Simulation summary

Fe$_3$Co$_4$NiB$_4$ (Amm2), $\mathrm{Cu_{Co}}$ (next to 4 B, 2 Co and 9 Fe), 1 in 12
functional: mBEEF
mean density of states in a window of roughly ±0.4 eV centred on E$_F$: 0.529 states/eV per atom
spin polarization near E$_F$: -50.18 %
net spin magnetic moment per cell: 36.23 μ_B
highest spin magnetic moment among all atomic sites: 2.550 μ_B

ZrFe$_4$Si$_2$(001) surface (P4$_2$/mnm), 3.7 Å film
functional: DFT (PBEsol)
surface formation energy: 2.7 J/m^2

CoNi$_3$GeSi$_3$ (Pmm2), $\mathrm{Au_{Ni}}$ (10-fold site), 1 in 12
functional: DFT (PBEsol)
mean density of states in a window of roughly ±0.4 eV centred on E$_F$: 0.230 states/eV per atom

Nb2Mo3Si10 (Fmmm)
functional: DFT (PBEsol)
bulk elastic modulus: 204 GPa

Mo2PtC (P-3m1), (10-10) surface, 5.0 Å film
functional: r²SCAN+SOC
surface formation energy: 2.2 J/m^2

MnNiS$_4$ (Imma), $\mathrm{N_{S}}$ (next to 2 Mn and 1 Ni), 12.5% N
functional: HSE06 hybrid DFT
remark: not the ground state; doubtful: the result may have an error that comes from the set-up or the analysis
highest spin magnetic moment among all atomic sites: 3.061 μ_B

ordered GaAs$_{0.625}$Sb$_{0.375}$ (Pmm2), neutral $\mathrm{V_{Sb}}$ (site 1 of 2), 32-atom cell, from the pure elements
functional: DFT-LDA
remark: doubtful: it includes the strain energy of another functional's geometry
formation enthalpy: 3.0 eV

Cd$_3$SSe$_2$ (P6$_3$mc)
functional: HSE06 hybrid DFT
calculated VBM–CBM gap: 1.6 eV